Simulation summary

1. YAl3N4 in Cmmm, +3% biaxial strain in the (001) plane: GGA-PBE maximum first-shell Al–neighbour separation r<sub>max</sub> 2.213 Å, lattice strain perpendicular to the (001) planes -1.228 %
2. Al<sub>3</sub>InZn<sub>2</sub>O<sub>8</sub> in Cm, -4.5% (010) biaxial strain: GGA-PBE maximum first-shell Al–neighbour separation r<sub>max</sub> 2.072 Å, lattice strain perpendicular to the (010) planes 5.147 %
3. AlB<sub>6</sub>N<sub>7</sub> in Fmm2, under 1 GPa pressure: r²SCAN+D3(BJ) maximum first-shell Al–neighbour separation r<sub>max</sub> 1.742 Å, ΔV/V -2.482 %
4. Al2TaNbO8 in Pnc2, +1.5% biaxial strain in the (100) plane: r²SCAN maximum first-shell Al–neighbour separation r<sub>max</sub> 1.958 Å, lattice strain perpendicular to the (100) planes -1.260 %